## V_O near the a-ZrO₂/a-SiO₂ interface, layer: amorphous ZrO₂, distance from interface 2: 0.6 Å, bonded atoms: 1 Si + 2 Zr
HSE06 results
remark: one site in one model; the glass itself may hold the carrier; includes a wider rearrangement of the stack; not converged with the cell's size; this method missed its lab check
transition level above valence band of amorphous ZrO2 (0/-1): 4.75 eV
transition level below conduction band of amorphous ZrO2 (0/-1): 0.31 eV
transition level above valence band of amorphous SiO2 (0/-1): 5.22 eV
transition level below conduction band of amorphous SiO2 (0/-1): 2.25 eV
transition level above valence band of amorphous ZrO2 (-1/-2): 4.95 eV
transition level below conduction band of amorphous ZrO2 (-1/-2): 0.12 eV

## missing O atom with N added, near the boundary of amorphous ZrO₂ on amorphous Al₂O₃, a-Al₂O₃ side of interface 1, d = 0.1 Å
HISS results
remark: one site in one model; a nearby site is lower; a lower state of another sort isn't counted; includes a wider rearrangement of the stack; an unsure charge correction; the same calculation in HSE06 missed its lab check
transition level above valence band of amorphous ZrO2 (+4/+2): 1.63 eV